We ran HSE06+TS (on r2SCAN+U+rVV10's structures, with its gain from restacking) on trigonal Cr₄Si₂O₉F₂ [P321] (scheme: MBD-FI, parts: layers) and found that its E_exf (HSE06+TS) is 26.4 meV/Å².
We ran HSE06+TS (on r2SCAN+D4's structures) on monoclinic Ti₂Nb₄N₃Cl₅F [Cm] (scheme: MBD-FI, parts: layers) and found that its E_exf (HSE06+TS) is 30.0 meV/Å².
When pyrochroite manganese dihydroxide [P-3m1] (scheme: MBD-FI, parts: layers) is calculated with HSE06+TS (on r2SCAN+U+rVV10's structures), the E_exf (HSE06+TS) is 46.7 meV/Å².
We ran HSE06+TS (on r2SCAN+D4's structures) on monoclinic Li₂H₄TeO₆ [C2/m] (scheme: MBD-FI, parts: layers) (remark: unreliable with an alkali metal) and found that its E_exf (HSE06+TS) is 95.2 meV/Å².
We ran HSE06+TS (on r2SCAN+rVV10's structures) on tetragonal K₂TaNiAs₂ [P-4m2] (scheme: MBD-FI, parts: layers) (remark: unreliable with an alkali metal) and found that its E_exf (HSE06+TS) is 75.1 meV/Å².
When rhombohedral NbSiSe₃ [R-3] (scheme: MBD-FI, parts: layers) is calculated with HSE06+TS (on r2SCAN+rVV10's structures), the E_exf (HSE06+TS) is 25.4 meV/Å².
We ran HSE06+TS (on r2SCAN+rVV10's structures) on rhombohedral Tl₂NbSe₂ [R3m] (scheme: MBD-FI, parts: layers) and found that its E_exf (HSE06+TS) is 37.3 meV/Å².
We ran HSE06+TS (on r2SCAN+rVV10's structures) on BiCu2SbS4 [Pmn21] (scheme: MBD-FI, parts: layers) and found that its E_exf (HSE06+TS) is 56.5 meV/Å².
When MnSi2O6 [P-1] (scheme: MBD-FI, parts: layers) is calculated with HSE06+TS (on r2SCAN+U+rVV10's structures), the E_exf (HSE06+TS) is 22.9 meV/Å².
We ran HSE06+TS on rhombohedral Nb₂SiSe₄Cl₃ [R3] (scheme: MBD-FI, parts: layers) and found that its E_exf (HSE06+TS) is 10.8 meV/Å².
When monoclinic Ti₂Nb₄N₃Cl₆ [C2/m] (scheme: MBD-FI, parts: layers) is calculated with HSE06+TS (on r2SCAN+D4's structures), the E_exf (HSE06+TS) is 32.0 meV/Å².
We ran HSE06+TS (on r2SCAN+rVV10's structures) on orthorhombic Bi₃SbSe₆ [Pmc2₁] (scheme: MBD-FI, parts: layers) and found that its E_exf (HSE06+TS) is 21.8 meV/Å².